{"compound": "antipolar orthorhombic (Pbca) ZrO2 with Ge on 6.25% of the cation sites", "system": "clamped to the polar phase's (001) plane at +1% biaxial strain, in its own lowest orientation, one quasi-random Zr30Ge2O64 cell", "method": "r²SCAN+rVV10", "remark": "not checked against measurements", "shortest edge of the pseudocubic cell [Å]": 4.965, "middle edge of the pseudocubic cell [Å]": 5.093, "longest edge of the pseudocubic cell [Å]": 5.349}
{"compound": "t-Hf₀.₅Zr₀.₅O₂:Y (P42/nmc) with 6.25% Y on the cation sublattice and 1.56% charge-compensating V_O on the O sublattice", "system": "film constrained in plane to the (001) net of the polar phase, biaxially strained by +3%, own lowest-energy orientation, alloy modeled by one Hf₁₅Zr₁₅Y₂O₆₃ SQS", "method": "r²SCAN", "remark": "not checked against measurements; the tetragonal cell is distorted, and is tetragonal only on average", "shortest edge of the pseudocubic cell [Å]": 5.102, "middle edge of the pseudocubic cell [Å]": 5.219, "longest edge of the pseudocubic cell [Å]": 5.436}
{"compound": "t-ZrO₂:Zn (P42/nmc) with 3.12% Zn on the cation sublattice and 1.56% charge-compensating V_O on the O sublattice", "system": "zero pressure, one Zr₃₁ZnO₆₃ SQS", "method": "LDA", "remark": "not checked against measurements", "shortest edge of the pseudocubic cell [Å]": 5.033, "middle edge of the pseudocubic cell [Å]": 5.033, "longest edge of the pseudocubic cell [Å]": 5.103}
{"compound": "orthorhombic antipolar HfO₂ (space group No. 61, Pbca) containing beryllium on 3.12% of its cation sites and charge-balancing oxygen vacancies on 1.56% of its O sites", "system": "zero pressure, one Hf₃₁BeO₆₃ SQS", "method": "LDA", "remark": "not checked against measurements", "shortest edge of the pseudocubic cell [Å]": 4.963, "middle edge of the pseudocubic cell [Å]": 4.988, "longest edge of the pseudocubic cell [Å]": 5.172}